[r²SCAN+U+rVV10] BrClOV (space group C2): field gradient Vzz (V) = -3.99 ×10²¹ V/m², field gradient's asymmetry (V) = 0.03, quadrupole coupling size (V) = 5.02 MHz, highest NQR line (V) = 1.08 MHz, field gradient Vzz (O) = -1.29 ×10²¹ V/m², field gradient's asymmetry (O) = 0.16
[r2SCAN meta-GGA] yttrium indium oxide (Y3InO) (space group I4/mmm): resistivity times mean free path along worst axis = 46.4 ×10⁻¹⁶ Ω m², spin polarisation of current = 9 %
[r2SCAN meta-GGA] K2O11Sb4 (space group C2/m): electron density of states mass = 0.40 m_e, effective density of conduction states at 300 K = 6.4e+18 per cm³, distance to the next conduction band = 1.55 eV, hole mass = 11 m_e, hole density of states mass = 14 m_e, effective density of valence states at 300 K = 1.3e+21 per cm³
[r2SCAN meta-GGA] O5PaSiTl (space group C2/c): nearest neighbours (Si–O) = 1.64 Å, nearest neighbours (Pa–O) = 2.11 Å, nearest neighbours (Tl–O) = 2.63 Å
[r2SCAN meta-GGA] lanthanum nickel zinc silicide (La2Ni4ZnSi3) (space group P-4m2): colour CIELAB (L*) = 76, colour CIELAB (a*) = 2, colour CIELAB (b*) = 7, colour CIELAB (C*) = 7
[r²SCAN with spin–orbit coupling] BaGeO8V2 (space group P-3): valence spin splitting = 0.00 meV, valence spin splitting coefficient α = 0.00 eV Å, conduction spin splitting = 0.00 meV, conduction spin splitting coefficient α = 0.00 eV Å
[r²SCAN+U+rVV10 shifted to the HSE06 gap] zinc manganese chloride (ZnMnCl6) (space group P-31m): refractive index at long wavelengths = 2.11, electronic permittivity = 4.44, refractive index at 589 nm = 2.38, birefringence at long wavelengths = 0.074, birefringence at 589 nm = 0.074, onset of direct absorption at 1 per μm = 2.38 eV
[r²SCAN+rVV10] C11H11F3O4 (space group C2): distance to the next valence band = 0.01 eV
[r2SCAN meta-GGA] Sr-Rh-Cu compound Sr2Rh2Cu15 (space group R-3m): mean interband ε2 from 800 to 2500 nm = 48
[r²SCAN with spin–orbit coupling] Ba2InSbTe5 (space group Pnma): valence spin splitting = 0.00 meV, valence spin splitting coefficient α = 0.00 eV Å, conduction spin splitting = 0.00 meV, conduction spin splitting coefficient α = 0.00 eV Å
[r2SCAN meta-GGA] Hf-Ti-Rh compound HfTiRh (space group P4/nmm): interband ε2 (0.5 eV) = 80, interband ε2 (0.75 eV) = 51, interband ε2 (1 eV) = 38, interband ε2 (1.25 eV) = 32, interband ε2 (1.5 eV) = 27, interband ε2 (2 eV) = 30
[r²SCAN+rVV10] AgAlSe4Si (space group I-4): elastic constant (C11) = 58.8 GPa, elastic constant (C12) = 20.4 GPa, elastic constant (C13) = 36.5 GPa, elastic constant (C33) = 53.7 GPa, elastic constant (C44) = 25.1 GPa, elastic constant (C66) = 18.7 GPa
[r2SCAN meta-GGA] Sc5Ga4Al (space group P4/mmm): plasma frequency = 3.45 eV, rms Fermi velocity = 4.62 ×10⁵ m/s, resistivity times mean free path = 21.7 ×10⁻¹⁶ Ω m², lowest plasma frequency = 2.95 eV, highest plasma frequency = 3.67 eV, resistivity times mean free path along best axis = 19.7 ×10⁻¹⁶ Ω m²
[r²SCAN+rVV10] ordered CsBa0.5Sr0.5Br3 (space group P2_1/c): electron effective mass = 0.37 electron masses
[r2SCAN meta-GGA] strontium palladium zirconium oxide (Sr2PdZrO6) (space group P2_1/c): nearest neighbours (Pd–O) = 1.99 Å, nearest neighbours (Zr–O) = 2.07 Å, nearest neighbours (Sr–O) = 2.55 Å
[r2SCAN meta-GGA] Sc-Ru-Rh compound Sc4Ru3Rh (space group I4/mmm): field gradient Vzz (Sc) = 0.15 ×10²¹ V/m², field gradient's asymmetry (Sc) = 0.89, quadrupole coupling size (Sc) = 0.780 MHz, highest NQR line (Sc) = 0.153 MHz